Simulation summary

| Formula | Space group | Case | Method | Remark | Result |
|---|---|---|---|---|---|
| InGaZnO4 (IGZO) | P2/m | N_O, ordered cation arrangement, O site bonded to 2 Ga and 2 Zn at 1.99 Å on average, net magnetization 2 μB (q = +3), 1 μB (q = +2) | HISS | one charge is never the lowest (negative U); the spin is unsure; an unsure charge correction | mass-weighted atomic displacement between the relaxed +3 and +2 charge states 5.05 amu^½ Å; max. atomic displacement, +3/+2 0.37 angstrom |
| GaN (gallium nitride) | - | nearest-neighbor v_Ga–As_N pair, total spin moment of 0 μB in the -1 charge state and 1 μB in the -2 charge state | DD-r²SCAN | the same atoms are lower as another defect; one charge is never the lowest (negative U) | mass-weighted atomic displacement between the relaxed -1 and -2 charge states 2.31 amu^½ Å; max. atomic displacement, -1/-2 0.18 angstrom |
| interstitial H near the interface of amorphous SiO2 on amorphous InGaZnO4 (model 2) | - | 1.5 Å from interface 1 in a-SiO2, bonded to 1 O for q = +1 and to 1 O for q = -1 | HSE06 | one site in one model; one charge is only metastable; includes a wider rearrangement of the stack; the H stays a proton, with its electrons on the stack's own atoms; its depth differs with its charge; this method missed its lab check; includes rebonding | ΔQ between the relaxed geometries of charge states +1 and -1 19.3 amu^½ Å |
| beta-gallium oxide | - | C_i, total spin moment of 0 μB in the +4 charge state and 1 μB in the +3 charge state | HISS | one charge is never the lowest (negative U) | mass-weighted atomic displacement between the relaxed +4 and +3 charge states 3.07 amu^½ Å; max. atomic displacement, +4/+3 0.22 angstrom |
| α-quartz SiO2 | P3221 | Re on Si's site, net spin 4 μB at charge -1 and 3 μB at charge -2, in a metastable form at charge -1 | DD-r²SCAN | - | mass-weighted atomic displacement between the relaxed -1 and -2 charge states 11.84 amu^½ Å; max. atomic displacement, -1/-2 1.53 angstrom |
| alpha-alumina | - | Br_O, total magnetic moment 1 μB for q = +2 and 0 μB for q = +1, metastable configuration at q = +1 | r2SCAN | one charge is never the lowest (negative U) | mass-weighted atomic displacement between the relaxed +2 and +1 charge states 1.61 amu^½ Å; max. atomic displacement, +2/+1 0.15 angstrom |
| monoclinic hafnium oxide | P21/c | v_Hf, total spin moment of 1 μB in the +1 charge state and 0 μB in the 0 charge state | r2SCAN | the same atoms are lower as another defect | mass-weighted atomic displacement between the relaxed +1 and 0 charge states 2.80 amu^½ Å; max. atomic displacement, +1/0 0.15 angstrom |
| Si (silicon) | - | nearest-neighbor v_Si–C_Si pair, total spin moment of 0 μB in the 0 charge state and 1 μB in the -1 charge state | r2SCAN | the spin is unsure; may be a broken-symmetry spin state | mass-weighted atomic displacement between the relaxed 0 and -1 charge states 0.80 amu^½ Å; max. atomic displacement, 0/-1 0.07 angstrom |
| beta-silicon nitride | P63/m | Re_Si, total magnetic moment 1 μB for q = -4 and 2 μB for q = -5, metastable configuration at q = -5 | DD-r²SCAN | one charge is never the lowest (negative U); an unsure charge correction | mass-weighted atomic displacement between the relaxed -4 and -5 charge states 4.04 amu^½ Å; max. atomic displacement, -4/-5 0.51 angstrom |
| 4H-silicon carbide | - | Rh_Si, hexagonal Si site, spin moment 0 μB in charge state +1 and 1 μB in charge state 0 | DD-r²SCAN | - | mass-weighted atomic displacement between the relaxed +1 and 0 charge states 0.72 amu^½ Å; max. atomic displacement, +1/0 0.10 angstrom |
| O vacancy in the vicinity of the a-InGaZnO4/a-Al2O3 interface | - | z = 1.6 Å into a-InGaZnO4 (z = 0 at interface 2), bonding neighbors: 2 In, 2 Zn | HSE06 | one site in one model; one charge is only metastable; the glass itself may hold the carrier; includes a wider rearrangement of the stack; not converged with the cell's size; a lower structure may be missing; this method missed its lab check; includes rebonding | ΔQ between the relaxed geometries of charge states +2 and 0 22.9 amu^½ Å |
| zinc-blende SiGe | - | v_Ge, atomically ordered alloy, net magnetization 1 μB/cell (q = -1), 2 μB/cell (q = -2) | r2SCAN | the same atoms are lower as another defect; the spin is unsure | mass-weighted atomic displacement between the relaxed -1 and -2 charge states 3.07 amu^½ Å; max. atomic displacement, -1/-2 0.18 angstrom |
| diamond-cubic Ge | Fd-3m | Se on Ge's site, net spin 0 μB at charge +2 and 1 μB at charge +1 | HISS | - | mass-weighted atomic displacement between the relaxed +2 and +1 charge states 0.72 amu^½ Å; max. atomic displacement, +2/+1 0.02 angstrom |
| zinc-blende InP | F-43m | vacancy of P, net spin 1 μB at charge +2 and 0 μB at charge +1 | HISS | one charge is never the lowest (negative U) | mass-weighted atomic displacement between the relaxed +2 and +1 charge states 10.85 amu^½ Å; max. atomic displacement, +2/+1 0.67 angstrom |
| Si vacancy defect near the (001) Si/Si4O5N2 interface | - | Δz = 1.8 Å into Si from interface 2, site with coordination 4 (all Si) | HSE06 | one site in one model; one charge is only metastable; includes a wider rearrangement of the stack; this method missed its lab check; includes rebonding | ΔQ between the relaxed geometries of charge states +2 and 0 16.9 amu^½ Å |
| interstitial H near the pseudomorphic Al0.25Ga0.75N/GaN(0001) interface | - | N-face (000-1) GaN/Al0.25Ga0.75N interface 2, 2.5 Å on the GaN side, bonded to 1 N in charge state +1, to 3 Ga in charge state -1 | HSE06 | one site in one model; this method missed its lab check; includes rebonding | ΔQ between the relaxed geometries of charge states +1 and -1 7.7 amu^½ Å |
| an O vacancy near the interface of SiO2 on the polar faces of 4H-SiC | - | 3.1 Å into the amorphous SiO2 from interface 1, the Si face, (0001), of 4H-SiC against SiO2, at a site bonded to 2 Si | HSE06 | one site in one model; a metastable level; this method missed its lab check; includes rebonding | ΔQ between the relaxed geometries of charge states +1 and 0 11.3 amu^½ Å |
| CuAu-type InGaAs2 | - | v_In, total spin moment of 2 μB in the -1 charge state and 1 μB in the -2 charge state | HISS | - | mass-weighted atomic displacement between the relaxed -1 and -2 charge states 4.25 amu^½ Å; max. atomic displacement, -1/-2 0.31 angstrom |
| sinoite (disilicon dinitride oxide) | - | Zn_Si, total magnetic moment 2 μB for q = 0 and 1 μB for q = -1, metastable configuration at q = -1 | DD-r²SCAN | - | mass-weighted atomic displacement between the relaxed 0 and -1 charge states 1.47 amu^½ Å; max. atomic displacement, 0/-1 0.13 angstrom |
| AlN (aluminum nitride) | - | N_Al, total magnetic moment 2 μB for q = -2 and 1 μB for q = -3, metastable configuration at q = -3 | DD-r²SCAN | - | mass-weighted atomic displacement between the relaxed -2 and -3 charge states 2.58 amu^½ Å; max. atomic displacement, -2/-3 0.52 angstrom |
| interstitial H near the interface of amorphous HfO2 on amorphous InGaZn4O7 | - | 1.1 Å into the amorphous InGaZn4O7 from interface 1, bonded to 1 O at charge +1, bonded to 1 Hf + 1 Zn at charge -1 | HSE06 | one site in one model; one charge is only metastable; the glass itself may hold the carrier; this method missed its lab check; includes rebonding | ΔQ between the relaxed geometries of charge states +1 and -1 13.1 amu^½ Å |
| monoclinic zirconia | - | Rh_Zr, total spin moment of 1 μB in the -2 charge state and 0 μB in the -3 charge state | HISS | one charge is never the lowest (negative U) | mass-weighted atomic displacement between the relaxed -2 and -3 charge states 2.39 amu^½ Å; max. atomic displacement, -2/-3 0.18 angstrom |
| cubic diamond (carbon) | - | Mo_C, total spin moment of 2 μB in the 0 charge state and 1 μB in the -1 charge state | r2SCAN | - | mass-weighted atomic displacement between the relaxed 0 and -1 charge states 0.18 amu^½ Å; max. atomic displacement, 0/-1 0.01 angstrom |